First-principles data

amorphous indium zinc oxide with an atomic In:Zn ratio of 1:1, Zn atom (neighbours O at 1.91, 1.97, 2.07 and 2.08 Å; nearest metal Zn at 2.89 Å; 2.45 Å from the defect) at interstitial H (charge +1; as a hydroxyl; nearest metals Zn at 2.5 Å, Zn at 2.6 Å, Zn at 2.6 Å, Zn at 2.7 Å and Zn at 2.7 Å) | LAK ΔSCF on r2SCAN geometries (remark: not checked against measurements; a learned potential made the glass; the structure isn't a minimum in HSE06; includes a lasting rearrangement of the glass; without the cell's charged background, about 0.2 eV higher per unit of positive charge) | XPS chemical shift ΔEb of the Zn 2p level relative to its mean in the defect-free film: 0.22 eV
the reaction cyclo[CH(SiI3)CHCHCHCH]* → (Cp)* + SiI3* on Si-terminated CoSi2(111) | harmonic transition-state theory on optB88-vdW//rev-vdW-DF2 (remark: the same calculation in rev-vdW-DF2 missed its lab check on barriers) | log10(kf/s⁻¹) at 200 °C: 3.1 | log10(kf/s⁻¹) at 300 °C: 5.1 | log10(kf/s⁻¹) at 400 °C: 6.5 | log10 of the reverse rate constant in s⁻¹ at 300 °C, per site at unit coverages: -0.8 | log10 of the reactive sticking coefficient at 300 °C: -4.5
bare Cu(111), surface Cu atom (bonded to 9 Cu, and to C of the adsorbate; 0.2 Å above the adsorbate-free surface's top heavy atom; one of 2 alike) beside intact adsorbed hexafluorobutadiene, coverage 1.14 per nm² | r2SCAN on r2SCAN+rVV10 geometries | initial-state Bader charge of Cu (no core hole): 0.10 e | net Bader charge of the core-ionized copper atom, core-hole charge included: 0.59 e
alpha-quartz SiO2, oxygen–silicon divacancy (Vac_{O}–Vac_{Si}), charge 0, atom: O with 2 Si at 1.59 Å, 2.5 Å from the defect | PBEsol ΔSCF on r2SCAN geometries (remark: such values missed their lab check; the pair came apart as it relaxed) | O 1s core-electron binding energy shift (ΔCEBE) relative to the pristine lattice: -0.20 eV
La2MgNi2 (P4/mbm), r2SCAN-relaxed structure | HSE06 | Fermi velocity averaged over the Fermi surface: 4.73 ×10⁵ m/s
non-crystalline Ta54Si36C10, melt-quenched, static structure | PBEsol + Kubo-Greenwood (remark: the same calculation in r2SCAN missed its lab check on glasses; a learned potential made the glass) | residual resistivity ρ0: 177 μΩ cm
NH(ads) → H(ads) + N(ads) on Ir(111) at 7.8 nm⁻² NH precoverage, in-plane cell area 1.03 nm² | harmonic transition-state theory on rev-vdW-DF2 (remark: this method missed its lab check on clean surfaces' barriers) | log10(kf/s⁻¹) at 200 °C: 4.5 | log10(kf/s⁻¹) at 300 °C: 6.1 | log10(kf/s⁻¹) at 400 °C: 7.2 | log10 of the reverse rate constant in s⁻¹ at 300 °C, per site at unit coverages: 3.8
an O dangling bond (backed by one Si) near the interface of SiO2 on Si0.75Ge0.25(001) strained to Si, 5.3 Å into the amorphous SiO2 from interface 1, total charge 0, reaction: O-H + H′2 → O-H′ + HH′ | r2SCAN + harmonic transition-state theory (remark: one path at one site in one model; the reactants have a lower arrangement; only H's modes are counted; no tunnelling; the same calculation in HSE06 missed its lab check) | kH/kD for the forward reaction at 125 °C: 3.2 | kH/kD for the forward reaction at 400 °C: 2.6
wurtzite GaN, gallium–nitrogen divacancy (Vac_{Ga}–Vac_{N}), spin-polarized, total moment 2 μB at charge state +2 and 1 μB at charge state +1 | DD-r2SCAN (remark: such values missed their lab check) | Eem^vert (e⁻ capture, initial q = +2): 1.96 eV | Franck-Condon photoionization energy for electron release from charge +1: 3.17 eV | Eem for hole capture at q = +1 (vertical, if radiative): 0.53 eV | vertical photoionisation energy for hole release from charge state +2: 1.73 eV
H-covered Si(111) (one H on each first-layer Si) after incorporating 2.6 HF units per nm² of surface, recoil ejection of H from the surface, H atom 1.44 Å below the topmost atom, with 1 H-Si bond to the surface, recoil along the outward surface normal, 1.15 nm² cell, 0 K | r2SCAN | H–Si bond length to the surface before the recoil: 1.49 Å | QTAIM charge of the kicked H atom prior to the kick: -0.61 e
InGaZnO4 (P2/m), In vacancy defect (Vac_{In}), with an ordered cation distribution, In sublattice site surrounded by 6 O at 2.19 Å on average, net spin moment 1 μB when the charge is 0 and 2 μB when it is -1, in a metastable geometry when it is 0 | DD-r2SCAN (remark: may be a broken-symmetry spin state; one charge is never the lowest (negative U)) | configuration-coordinate difference ΔQ between the q = 0 and q = -1 equilibrium geometries: 3.50 amu^½ Å | largest atom displacement on changing charge state, 0/-1: 0.22 Å
gas-phase oxidative-addition TS for PtCl2(CO) + N2H4 → Pt(NH2)2Cl2(CO), along the singlet reaction coordinate | ωB97X-D3(BJ) (remark: spin-contaminated) | imaginary frequency ν‡ (absolute value): 481 cm^-1 | bond length d_C–N of the additional bond between the two reacting species: 3.87 Å | order of the additional carbon-nitrogen bond between the two reacting species from Mayer analysis: 0.13 | total Hirshfeld charge of the reactant 1 fragment: -0.10 e | magnitude of the net spin population on the first reactant's atoms: 0.37